DFT results

compound & space group & observed & theory & bulk modulus B [GPa] \\
\hline
Ge1 O3 Sn1 & R-3 & - & r²SCAN+rVV10 & 48 \\
As4 Ba4 Ge1 & P-43n & - & r²SCAN+rVV10 & 41 \\
Mn$_{3}$Cr$_{2}$Si$_{3}$O$_{12}$ garnet & - & - & r²SCAN+U & 169 \\
spinel zinc aluminum selenide & - & ZnAl2Se4 (defect chalcopyrite, I-4): bulk modulus 43.7 GPa (second-order Birch-Murnaghan fit, high-pressure X-ray diffraction) & r2SCAN & 76 \\
Ba5 Li1 Nb4 O15 & R-3m & - & r2SCAN & 132 \\
ZnWO4 & P2/c & bulk modulus 145 GPa (wolframite) & r²SCAN+U & 162 \\
C2 Nb1 V2 & R-3m & - & r2SCAN & 243 \\
Sc2 Se1 Si1 & R-3m & - & r2SCAN & 79 \\